Calculated properties

According to PBEsol, the band of the O-H stretch of OH bonded to Hf (one mode per cell) at the reacting site after the step O-HfCl3* + H2O → O-HfCl2(OH)* + HCl (earlier: HfCl4 binds at O-H and loses Cl as HCl) on surface-hydroxylated α-Al$_2$O$_3$(0001) with bridge-bonded OH at an areal density of 15.3 nm⁻² (slab model with a cell area of 1.4 nm²) (remark: not checked against measurements; the product may have lower forms) has a surface-normal component of the infrared intensity per cell of 42 km/mol.

At the PBEsol ΔSCF on r2SCAN+rVV10 geometries level, a C atom (bonded to 3 H and Al, and to Mo of the surface; one of 3 alike) of intact adsorbed AlMe3 on pristine Mo(110) (surface coverage 0.89 nm⁻²) (remark: its lab check passed, but had no case like this; at best metastable, as a reacted form is lower) shows a C 1s binding energy (referenced to the Fermi level, calibrated to one measured line) of 283.53 eV.

According to rev-vdW-DF2, a stack of 4 WSe$_2$ monolayers arranged as AbA CaC AcA CaC (site order: bottom to top, uppercase = anion) (remark: not checked against measurements) has a van der Waals gap between the facing atomic planes of layers 1 and 2 from the bottom of 3.185 Å, a van der Waals gap between the facing atomic planes of layers 2 and 3 from the bottom of 3.177 Å and a van der Waals gap between the facing atomic planes of layers 3 and 4 from the bottom of 3.176 Å.

According to rev-vdW-DF2, the band of the Si-H stretch of SiH bonded to Ge and two Si (one mode per cell) at the reacting site after the step SiH4(g) → SiH3* + H* (at the two atoms of one dimer (bare Si and bare Si)) on clean Si0.75Ge0.25(001)-2×1 (slab model with a cell area of 2.4 nm²) (remark: not checked against measurements; the product may have lower forms) has a surface-normal component of the infrared intensity per cell of 11 km/mol.

At the HSE06 level, Al on W's site in WO3 (P21/c) (remark: a charge may not be stable; the host's gap is unsure) shows a (+1/+2) CTL above the VBM of 1.26 eV, a (+1/+2) CTL below the CBM of 1.84 eV, a (0/+1) CTL above the VBM of 1.41 eV and a (0/+1) CTL below the CBM of 1.69 eV.

At the HSE06 level, a B–O defect pair ($\mathrm{B_{Ge}}$–$\mathrm{O_{i}}$) in germanium (lowest-energy structure taken separately for each charge) shows a lowest of the three principal elastic dipole components, charge -1, Fermi level pinned to the VBM (positive = lattice dilation) of -6.3 eV, a middle eigenvalue of the elastic dipole tensor, charge state -1, E$_F$ at the valence band maximum (positive for lattice expansion) of -6.1 eV and a largest principal value of the elastic dipole tensor in charge state -1 with the Fermi level at the VBM (positive for lattice expansion) of 6.8 eV.

At the RPBE//rev-vdW-DF2 level, the reaction WOCl4(g) + 4 SiH3N(CH3)2(g) → WSi2(s) + 3 CH3NCH2(g) + 2 SiCl2(g) + HCN(g) + CO(g) + 10 H2(g) (remark: this method missed its lab check, putting depositions too far uphill) shows a reaction energy (electronic) of 7.48 eV, a Gibbs free energy of reaction at 200 °C and 1 bar partial pressure of each gas of -1.38 eV, a Gibbs free energy of reaction at 300 °C and 1 bar partial pressure of each gas of -2.91 eV and a Gibbs free energy of reaction at 400 °C and 1 bar partial pressure of each gas of -4.46 eV.

At the r²SCAN level, lanthanum-doped Hf$_{0.5}$Zr$_{0.5}$O$_2$ in the polar Pca2_1 phase, La on 6.25% of cation sites with compensating V_O on 1.56% of O sites (0% biaxial strain relative to the polar phase's (001) plane, lowest-energy orientation for this phase, one Hf$_{15}$Zr$_{15}$La$_2$O$_{63}$ SQS cell) (remark: not checked against measurements) shows a ΔE vs. polar Pca21 film of 0.0 meV per formula unit.

At the rev-vdW-DF2//r2SCAN+rVV10 level, SiH2(NEt2)2 adsorbed on hydroxylated bixbyite Y2O3(111), with 3.1 bridging OH per nm² (coverage 0.52 per nm², intact) (remark: not checked against measurements) shows an E$_{ad}$ (negative values indicate attraction to the surface) of -1.63 eV.

According to r2SCAN+rVV10, single Cu atom on freestanding 1H-phase WSe$_2$ monolayer with both Se atoms removed from each of two neighbouring columns (relaxed adsorption geometry) (remark: this method missed its lab check) has an absolute out-of-plane displacement from the sheet mid-plane of 1.81 Å.

At the rev-vdW-DF2 level, the NiAl(100) slab with one Pt atom substituted at the Ni site 1.4 Å below its Al-terminated surface (remark: this method missed its lab check on pure metals; the clean slab may be magnetic) shows a reaction energy for substituting Pt for Ni, consuming solid Pt and forming ferromagnetic solid Ni of -0.61 eV.

At the rev-vdW-DF2 level, the surface reaction SiF$_3$I* → SiF$_3$* + I* on the Si-terminated MnP-type RhSi(011) surface (axes b < a < c) (remark: this method missed its lab check) shows an activation energy from the adsorbed reactant of 0.44 eV and an E$_a$,app (from the gas-phase reactant) of -0.01 eV.

According to LAK, LaIr2Si2 (P4/nmm) (r2SCAN structure) has an average Fermi velocity of 4.87 ×10⁵ m/s.

According to ωB97M-V without VV10//ωB97X-D3(BJ), gaseous GeEt3 (name: triethylgermanium) has a dipole moment μ of 0.58 D.

According to r2SCAN-D4//ωB97X-D3(BJ), the gas-phase dissociative electron attachment e⁻ + CoMe(CO)3 → CoMe(CO)2⁻ + CO (remark: not checked against measurements; the double hybrid and the other functionals disagree; a ground state's spin is unsure) has a 0 K thermochemical limit for the reaction of -0.06 eV.

According to ωB97M-V/SMD//B3LYP-D4, the attack of HF$_2$⁻(aq) that breaks the Ga–O bond of Ga(OH)$_2$(H$_2$O)-OSi(OH)$_3$ (a cluster representing gallium silicate) (3 extra explicit H2O, [etchant] = 1 M, incoming ligand coordinates to the metal first) (remark: this method missed its lab check; the metal has fewer neighbors than in many solids, so may react far more easily than its film; the metal may hold too few waters; ωB97M-V's barriers on metals are below measured ones; forms with a further bridge, which can be much lower, were left out) has a gas-phase electronic term ΔE‡_gas of the Gibbs energy of activation at 25 °C of 43.5 kJ mol⁻¹, an implicit-solvent correction to the activation free energy at 25 °C of 4.6 kJ mol⁻¹, a ΔZPVE term in ΔG‡ (25 °C) of -12.5 kJ mol⁻¹, a thermal enthalpy contribution to the Gibbs free energy of activation at 25 °C of -2.0 kJ mol⁻¹ and an entropic contribution (−TΔS‡) to the Gibbs free energy of activation at 25 °C of 2.8 kJ mol⁻¹.